Calculated properties

Compound & Space group & System & Functional & Phonon frequency below which 50% of the heat is carried [1/cm] & Phonon frequency below which 90% of the heat is carried [1/cm] \\
\hline
Nb$_2$Co$_7$ & Fmmm & at T = 300 K & r2SCAN meta-GGA & 95 & 208 \\